amorphous Ta<sub>2</sub>O<sub>5</sub> surface with an OH density of 4.7 nm⁻², HfCl4 adsorbed on a full inhibitor layer of acetylacetone (enol) (bound by Hacac + OH* → C5H7O2* + H2O; 3.1 per nm²), less one molecule per cell,, simulation cell cross-section 1.27 nm²
functional: rev-vdW-DF2//r2SCAN+rVV10
remark: not checked against measurements; one patch of a glass that a learned potential made; the slab has a lower form
molecular adsorption energy, E(surface + molecule) − E(surface) − E(molecule): -2.24 eV

gas-phase dissociation RhMe(CO)3⁺ → RhMe(CO)2 + CO⁺
functional: ωB97M-V//ωB97X-D3(BJ)
remark: not checked against measurements
energy change on dissociation at 0 K: 7.56 eV

a-InZnO (In:Zn = 1:3), O atom (bonded to 1 In and 3 Zn; 3.75 Å from the defect) at interstitial H (charge -1; as a hydroxyl; nearest metals Zn at 2.4 Å, In at 2.5 Å, Zn at 2.6 Å, In at 2.6 Å and Zn at 2.8 Å)
functional: r2SCAN meta-GGA
remark: not checked against measurements; a learned potential made the glass; metals trap two of the electrons, and in HSE06 such forms are almost never as stable as charge +1; includes a lasting rearrangement of the glass; without the cell's charged background, about 0.2 eV higher per unit of positive charge; with the core hole its sign may differ
initial-state O 1s binding energy relative to the average for oxygen in the defect-free film: -0.18 eV
initial-state O 1s core-level binding energy shift relative to the same atom in the defect-free structure: -0.20 eV

180° wall between polar domains on the (10-10) plane of wurtzite Al<sub>0.926</sub>Ca<sub>0.037</sub>Hf<sub>0.037</sub>N, zigzag-type IDB*, one random solid-solution snapshot, N = 216 sites
functional: HSE06 on r2SCAN+rVV10 geometries
remark: not checked against measurements
domain wall energy density: 205 mJ/m²
mean domain-wall motion barrier (rigid planar wall, one step): 484 mJ/m²

gas-phase dissociative electron attachment e⁻ + Mo(Me-amd) → Mo + Me-amd⁻, Me-amd: N,N'-dimethylacetamidinato
functional: CCSD(T)//ωB97X-D3(BJ)
remark: not checked against measurements
thermodynamic threshold energy at 0 K: 1.00 eV

polar orthorhombic (Pca21) ZrO<sub>2</sub> with Ce on 6.25% of the cation sites, biaxially strained (+1%) (001) film, single Zr<sub>30</sub>Ce<sub>2</sub>O<sub>64</sub> SQS, coherent polarization reversal by exchange of the polar and nonpolar spacer layers
functional: r2SCAN+rVV10
remark: not checked against measurements
switching barrier E<sub>b</sub>: 33.2 meV per formula unit
total energy change on polarization reversal with the dopant configuration frozen: 0.0 meV per formula unit
P<sub>s</sub> along c (ΔP/2): 47.2 μC cm⁻²

Al3Sc [Pm-3m], Cu migration by the vacancy mechanism, on Al's site, paired with a vacancy of Al
functional: RPBE on r2SCAN geometries
remark: not checked against measurements
vacancy–solute binding energy, positive for attraction: -0.08 eV

amorphous oxide with a metal composition of In:Ga:Zn = 4:1:1, O atom (bonded to 3 In and 1 Zn at 1.93 to 2.49 Å), melt-quench model no. 4, without defects
functional: LAK on r2SCAN geometries
remark: such values missed their lab check; a learned potential made the glass
NQCC C_Q for ¹⁷O: 1.33 MHz

the reaction Mo(EtCp)2* + O* → Mo(EtCp)* + cyclo[C(CH2CH3)(O)CHCHCHCH]* on Mo(110)
functional: harmonic transition-state theory on RPBE//rev-vdW-DF2
remark: the saddle is only one stage's, and another may be higher; a lower path, on which other bonds change too, may exist; DFT didn't follow the whole path
lg(k<sub>f</sub>/s⁻¹) at 200 °C, site-normalised, unit coverages: -18.6
lg(k<sub>f</sub>/s⁻¹) at 300 °C, site-normalised, unit coverages: -13.2
lg(k<sub>f</sub>/s⁻¹) at 400 °C, site-normalised, unit coverages: -9.4
log10 of the backward rate constant in site⁻¹ s⁻¹ at 300 °C and unit coverages: 2.8

originally adsorbate-free β-Si<sub>3</sub>N<sub>4</sub>(10-10) with 4.5 × 10¹⁴ N atoms/cm² each replaced by 3 F, 1.32 nm^2 surface supercell
functional: r2SCAN+rVV10
remark: a rebuilt layer, which a real surface needn't reach; from a provisional projection
mean ICOHP of the intact Si–N back bonds before modification, for surface Si bonded to 2 F of the added atoms: -9.70 eV
final-state average ICOHP of the unbroken back bonds to N of surface Si atoms having 2 added F neighbours: -8.29 eV

the aqueous equilibrium [Cd(H2O)7]²⁺ + C6H4O2²⁻ ⇌ [Cd(C6H4O2)(H2O)3] + 4 H2O, ligand, in any protonation state: catecholate
functional: ωB97M-V/C-PCM//B3LYP-D4 with no outer waters
remark: the same calculation in ωB97M-V/SMD missed its lab check
log K for binding at 25 °C: 30.2

amorphous oxide with a metal composition of In:Ga:Zn = 2:3:1, O atom (bonded to 3 In and 1 Zn; 3.65 Å from the defect) at interstitial H (charge +1; as a hydroxyl; nearest metals In at 2.7 Å, In at 2.8 Å, In at 2.9 Å, In at 2.9 Å and In at 3.0 Å)
functional: HSE06 on r2SCAN geometries
remark: such values missed their lab check; a learned potential made the glass
NQCC C_Q for ¹⁷O: -2.29 MHz

the gas-phase dissociation Mo(MeCp)(CO)⁻ → Mo(CO) + MeCp⁻
functional: ωB97M-V//ωB97X-D3(BJ)
remark: not checked against measurements; a ground state's spin is unsure
energy change on dissociation at 0 K: 3.14 eV

ZrCl<sub>4</sub> at the θ-TaN(0001) surface, fully NH-terminated on the next N sites, intact molecule, surface coverage 1.12 nm^-2
functional: r2SCAN+rVV10
remark: an idealized termination
shortest bond from adsorbate Zr to surface N: 2.30 Å
closest H···Cl hydrogen-bonding contact, surface N-H as donor: 2.27 Å
largest adsorption-induced change in Zr-Cl bond length: 0.169 Å

tetragonal MoSi<sub>2</sub> [I4/mmm, #139], Ta_Mo at the (110) stacking fault, displacement vector 1/4[1-11]
functional: PBEsol on r2SCAN geometries
remark: not checked against measurements
segregation energy at the site closest to the fault plane (negative = bound): 0.016 eV
segregation energy at the lowest-energy site near the fault (negative = bound): -0.066 eV

AlI<sub>3</sub>(ads) on NiAl(110) with Al/Ni termination
functional: r2SCAN+rVV10//rev-vdW-DF2
remark: the same calculation in rev-vdW-DF2 missed its lab check
E<sub>ad</sub> (negative = bound): -2.22 eV
formation energy w.r.t. Al(s) + HI(g) + H<sub>2</sub>(g): -5.06 eV

wurtzite AlN with Ca on 8.33% of the cation sites and Ti on 8.33% of the cation sites, (0001) film at +1% biaxial strain, one quasi-random Al40Ca4Ti4N48 cell
functional: r2SCAN+rVV10
remark: the same calculation in HSE06 missed its lab check
calculated bandgap energy (counting any defect levels): 1.98 eV

TiO<sub>2</sub>:Y (rutile, 2 Y_Ti + 1 V_O in 12 f.u.), most stable of the configurations considered, sp. gr. P1, a ≤ b (ideal rutile axes), single domain at 0 K, cell fixed at its stress-free shape and volume
functional: DFT-LDA
remark: the same calculation in r2SCAN+rVV10 missed its lab check; the rutile cell can't hold a distortion that may lower it; a very soft mode makes the permittivity uncertain along one axis; functionals disagree on whether it's polar; the soft mode is very sensitive to the pseudopotentials; the cell is polar, so this may be a frozen ferroelectric's response; undoped rutile TiO2 comes out much too soft
smallest principal component of the static permittivity tensor: 23.4
middle principal value of the diagonalised static permittivity tensor: 60.6
largest principal static dielectric constant: 83.7

zinc-blende Si<sub>0.5</sub>Ge<sub>0.5</sub> [F-43m, #216], complex formed by substitutional carbon on the silicon site and a missing silicon atom, an ordered alloy, charge -1, spin 1/2, about Cs symmetry, nucleus: Ge with 1 C at 2.09 Å and 2 Si at 2.50 to 2.51 Å, 3.53 Å from the atom with the most spin
functional: r2SCAN on HSE06 geometries
remark: the ground state is unsure; may be spin-contaminated
Voronoi spin population of the atom: -0.160 electrons

cubic TiN [Fm-3m, #225], (100) slab, without surface reconstruction
functional: LDA on rescaled PBEsol geometries
remark: not checked against measurements
work function Φ: 3.29 eV
experiment: TiN (Fm-3m): work function = 4.7 eV

adsorbate-free buckled-dimer Si(100)-p(2×2) surface, one impact of a neutral 25 eV H atom, normal incidence, aimed 0.1 Å from the topmost Si atom, impact parameters 0.10 Å to top-layer Si and 1.82 Å to Si lying 1.4 Å below the top, slab temperature 0 K, depth measured from the topmost host atom (negative above it)
functional: r2SCAN molecular dynamics
remark: the pseudopotentials make the closest collision's repulsion too low; one trajectory, not a mean
projectile depth after 5.4 fs: -1.33 Å
projectile depth after 6.4 fs: -1.93 Å
projectile depth after 7.3 fs: -2.52 Å

alpha-quartz SiO<sub>2</sub>, complex formed by substitutional sulfur on the oxygen site and a missing oxygen atom, M<sub>tot</sub> = 1 μ_B at q = -1, M<sub>tot</sub> = 0 μ_B at q = -2, metastable state at q = -2
functional: r2SCAN meta-GGA
remark: the same atoms are lower as another defect; one charge would lose its carrier to a band; from an extrapolated curve; such values missed their lab check
reorganisation energy λ for q = -2, starting at the q = -1 equilibrium geometry: 1.35 eV
Huang–Rhys factor in charge state -2, starting from the geometry of charge state -1: 29

amorphous Al<sub>2</sub>O<sub>3</sub> surface with an OH density of 7.2 nm⁻², reaction GeH4 → GeH3* + H*, supercell area 1.11 nm², p<sub>gas</sub> = 10 Pa
functional: transition-state theory on ωB97M-V//r2SCAN+rVV10
remark: r2SCAN+rVV10 missed its lab check on sticking probabilities; includes a surface proton's move; one patch of a glass that a learned potential made; the product can fall back, so it assumes a further step that takes 1 s; the slab has a lower form; with estimated vibrations
base-10 logarithm of the per-site net rate in s⁻¹ at 150 °C, assuming no competing reactions: -20.3
base-10 logarithm of the per-site net rate in s⁻¹ at 250 °C, assuming no competing reactions: -18.6
base-10 logarithm of the per-site net rate in s⁻¹ at 350 °C, assuming no competing reactions: -17.5
base-10 logarithm of the per-site net rate in s⁻¹ at 450 °C, assuming no competing reactions: -16.7

anatase polymorph of TiO<sub>2</sub> doped substitutionally with 1 Mg (for Ti) and interstitially with 2 H per 8 formula units, fully optimized lattice, most stable atomic arrangement found
functional: HSE06 on r2SCAN+rVV10 geometries
remark: the same calculation in r2SCAN+rVV10 missed its lab check; these methods wrongly put other TiO2 phases below rutile
E − E<sub>rutile</sub>: -37.7 meV per formula unit